## cubic aluminium arsenide, uniaxial [111] strain of -0.75%
PBEsol results
lowest zone-centre optic mode frequency (negative when imaginary): 354.6 cm⁻¹

## rock-salt SnTe (space group Fm-3m)
PBEsol results
a: 6.287 Å
calculated density: 6.584 g/cm^3
mean nearest-neighbour distance: 3.143 Å
experiment: a = 6.33 Å, density = 6.45 g/cm³ (cubic)

## K3Bi (tripotassium bismuthide) (space group Fm-3m), external pressure of 2 GPa
PBEsol results
conduction-band effective mass: 0.09 m₀

## HfTiCu2Ge2 (space group I4mm), under biaxial strain of +3.6% in the (110) plane, other dimensions fixed
PBEsol results
remark: doubtful
strain energy per atom: 41.06 meV per atom